Simulation summary

formula  system  theory  remark  result
bare TiN(100)  reaction Mo(cht)(CO)3 → Mo(cht)(CO)2* + CO* (and then CO leaves to the gas; Mo(cht)(CO)3 = tricarbonyl(cycloheptatriene)molybdenum) at a full inhibitor layer of pyridine (bound by pyridine → C5H4N* + ½ H2; 4.5 per nm²), less one molecule per cell,, 1.78 nm² cell  rev-vdW-DF2//r²SCAN+rVV10  not checked against measurements  reaction energy from the separated reactants to the adsorbed products 1.10 eV; ΔE_r for non-interacting reactants going to non-interacting products 0.88 eV
a-HfO2 with a surface OH coverage of 6.7 per nm²  MoO2Cl2 adsorbed on a full inhibitor layer of ethanol (bound by EtOH + OH* → C2H5O* + H2O; 5.9 per nm²), less one molecule per cell,, 1.19 nm² supercell  optB88-vdW//r²SCAN+rVV10  not checked against measurements; one patch of a glass that a learned potential made  adsorption energy for molecular (undissociated) adsorption, negative if favorable -1.09 eV
amorphous SiO2 with 4.1 OH per nm², carrying the product of O-H* + Mo(MeCp)(CO)2(NO) → O-Mo(CO)2(NO)* + MeCpH  H2 adsorbed, 1.45 nm² cell  rev-vdW-DF2//r²SCAN+rVV10  not checked against measurements; one patch of a glass that a learned potential made; the slab has a lower form  adsorption energy for molecular (undissociated) adsorption, negative if favorable -0.26 eV
clean (110) facet of W  MoF6 adsorbed on a full inhibitor layer of butylphosphonic acid (bound by BuPO3H2 → PC4H10O3* + ½ H2; 5.4 per nm²), less one molecule per cell,, A = 1.48 nm², P = 10 Pa  transition-state theory on r²SCAN+rVV10  not checked against measurements; the reference layer relaxed to a lower form; with estimated vibrations  log10 of the equilibrium fractional coverage by the intact molecule at 400 °C, ignoring reactions 0.0
clean (111) facet of Cu  (cyclopentadienyl)trimethoxohafnium adsorbed on a full inhibitor layer of aniline (bound by aniline → C6H6N* + ½ H2; 5.4 per nm²), A = 1.48 nm², P = 10 Pa  transition-state theory on rev-vdW-DF2//r²SCAN+rVV10  not checked against measurements; with estimated vibrations  log10 of the equilibrium fractional coverage by the intact molecule at 250 °C, ignoring reactions -10.9
bare Ru(0001)  reaction Hf(NMe2)4 → C8H23HfN4* + H* (by C-H scission; Hf(NMe2)4 = tetrakis(dimethylamido)hafnium) at a full inhibitor layer of phenol (bound by phenol → C6H5O* + ½ H2; 2.5 per nm²), less one molecule per cell,, 1.57 nm² cell, gas at 10 Pa  transition-state theory on rev-vdW-DF2//r²SCAN+rVV10  not checked against measurements; an unconfirmed saddle; with estimated vibrations  Arrhenius activation energy E_a with the adsorbed state as initial state, T = 250 °C 0.39 eV; lg(k/s⁻¹) for the reaction starting from the adsorbed state, 250 °C 4.9; log10 of the reverse rate constant in s⁻¹ at 250 °C 6.7; log10 γ (γ = reaction probability per collision) at 250 °C -6.6